| formula | space group | case | method | vacuum work function [eV] |
|---|---|---|---|---|
| CoPt₂(001) surface | Cmcm | 5.7-Å-thick slab | PBEsol | 5.42 |
| tin monoarsenide | - | (10-10) film, thickness of about 10 Å, with substitution of the outermost As by Sb | HSE06 | 4.54 |